Simulation summary

r2SCAN gives Nb<sub>2</sub>Te<sub>3</sub> (C2/m) (remark: the magnetic order is undecided) an abs((N_↑ − N_↓)/(N_↑ + N_↓)) at E<sub>F</sub> of 1 %.